{"compound": "Si₄O₅N₂ on (001) silicon", "system": "added S atom (bonded to 1 H at 1.33 Å and 1 Si at 2.13 Å with an angle of 93°; 0.4 Å into the amorphous Si4O5N2 from the interface) at a Si dangling bond (backed by three Si, a model of the Pb1 centre) with added SH (charge 0; 0.4 Å into the Si from the interface) in a stack", "method": "PBEsol ΔSCF on HSE06 geometries", "remark": "atoms' shifts narrowly missed their lab check; one small model of the interface", "S 2p3/2 BE (vs. Si VBM, calibrated to one measured peak) [eV]": 161.92}
{"compound": "hydroxylated α-Al2O3(1-102), with 4.1 terminal OH and 4.1 bridging OH per nm², after replacing 8.2 OH per nm² by Cl", "system": "removal of one surface atom as AlCl3(g), surface unit cell of 1.22 nm²", "method": "rev-vdW-DF2//r2SCAN+rVV10", "remark": "not checked against measurements; a rebuilt layer, which a real surface needn't reach; an upper bound; the starting surface has a lower form", "energy cost of removal at the easiest site found, with any ligands abstracted from the surface [eV]": 3.46}